formula & space group & system & functional & remark & theoretical energy gap [eV] \\
\hline
InGaAlN$_{3}$ & No. 115 & Pmm2 order with 40% unlike pairs & HSE06 hybrid DFT & doubtful: a label or description may not fit the structure that was computed & 2.28 \\